Computed values

a-In-Ga-O (cation ratio In:Ga = 2:1), O atom (bonded to 2 In and 2 Ga; 2.51 Å from the defect) at an O vacancy holding one H (charge +1; as H on metal; the missing O was bonded to 2 In and 2 Ga; nearest metals In at 1.9 Å, Ga at 2.0 Å, In at 2.1 Å, Ga at 2.9 Å and Ga at 3.6 Å) by LAK on r2SCAN geometries (remark: such values missed their lab check; a learned potential made the glass; includes a lasting rearrangement of the glass) -> ¹⁷O C_Q 1.05 MHz
an N dangling bond (backed by three Ga) near the interface of Al2O3 on Al0.25Ga0.75N(0001), 1.0 Å into the Al0.25Ga0.75N from interface 2, the N face, (000-1), of Al0.25Ga0.75N against Al2O3, total charge 0, reaction: N-H → bare N + H on a nearby anion by RPBE (remark: one path at one site in one model; not checked against measurements) -> ETS − EIS 1.76 eV, energy of the transition state relative to the final state 0.02 eV, reaction energy 1.74 eV